DFT results

With hybrid DFT (HSE06), we obtain for substitutional selenium on the phosphorus site in zinc blende gallium(III) phosphide [F-43m, No. 216] (remark: this method missed its lab check) a maximum stable charge state of 1 e and a minimum stable charge q_min of 0.00 e. With hybrid DFT (HSE06), we obtain for interstitial Ni in MgZnSe2 [P-4m2] (an ordered alloy) (remark: a lower state may be missing; a further charge may be stable; this method missed its lab check) a maximum stable charge state of 2 e and a minimum stable charge q_min of 0.00 e. With DD-RSH-CAM, we obtain for Ge on Al's site in Al4Sb3As [P-43m] (an ordered alloy) (remark: a lower state may be missing; a further charge may be stable; this method missed its lab check) a maximum stable charge state of 1 e. Calculations on substitutional lithium on the gallium site in cubic ordered Ga0.75Al0.25P [P-43m, No. 215] (atomically ordered alloy) with hybrid DFT (HSE06) (remark: a charge may not be stable; a further charge may be stable) yield a maximum stable charge state of 0.00 e. With hybrid DFT (HSE06), we obtain for interstitial molybdenum in cubic ordered Ga0.25Al0.75P [P-43m, No. 215] (atomically ordered alloy) (remark: a lower state may be missing; a further charge may be stable; this method missed its lab check) a maximum stable charge state of 2 e and a minimum stable charge q_min of 0.00 e. With r²SCAN with HSE06 band edges, we obtain for substitutional rhenium on the hafnium site in ordered Hf0.5Zr0.5O2 [P2_1, No. 4] (atomically ordered alloy) (remark: a further charge may be stable) a maximum stable charge state of 3 e and a minimum stable charge q_min of -5 e. With r²SCAN with HSE06 band edges, we obtain for substitutional gold on the lanthanum site in A-lanthanum(III) oxide (remark: a further charge may be stable; the carriers may be the host's own; a charge may not be stable) a maximum stable charge state of 4 e. With hybrid DFT (HSE06), we obtain for substitutional rhodium on the titanium site in tausonite (strontium titanium oxide) a maximum stable charge state of 2 e and a minimum stable charge q_min of -1 e. Calculations on Au on Ti's site in Pb2ZrTiO6 [R3m] with DD-RSH-CAM (remark: a further charge may be stable) yield a maximum stable charge state of 1 e and a minimum stable charge q_min of -3 e. With DD-RSH-CAM, we obtain for substitutional cerium on the aluminum site in YAG (yttrium aluminum garnet) (site 16a, first coordination shell 6 × O, average site–O distance 1.92 Å) (remark: not checked against measurements) a maximum stable charge state of 1 e. Calculations on substitutional iron on the lead site in tetragonal lead titanium oxide with hybrid DFT (HSE06) (remark: this method missed its lab check) yield a maximum stable charge state of 1 e. With hybrid DFT (HSE06), we obtain for substitutional zinc on the carbon site in orthorhombic silicon carbodiimide nitride [Aea2, No. 41] (remark: the carriers may be the host's own; a charge may not be stable) a maximum stable charge state of 2 e. With hybrid DFT (HSE06), we obtain for interstitial palladium in t-tellurium (remark: a lower state may be missing; a further charge may be stable; a charge may not be stable; this method missed its lab check) a maximum stable charge state of 2 e and a minimum stable charge q_min of 0.00 e. Calculations on substitutional platinum on the tantalum site in orthorhombic tantalum(V) nitride (8f position, CN = 6 (N), average neighbour distance 2.09 Å) with hybrid DFT (HSE06) (remark: a further charge may be stable) yield a maximum stable charge state of 3 e. With r²SCAN with HSE06 band edges, we obtain for substitutional silver on the bismuth site in Aurivillius-phase SBT [Cmc2_1, No. 36] (remark: a further charge may be stable) a maximum stable charge state of 3 e and a minimum stable charge q_min of -2 e. With r²SCAN with HSE06 band edges, we obtain for substitutional rhodium on the yttrium site in monoclinic YAl3N4 [Cm, No. 8] (atomically ordered alloy) (remark: a charge may not be stable; the carriers may be the host's own) a maximum stable charge state of 3 e.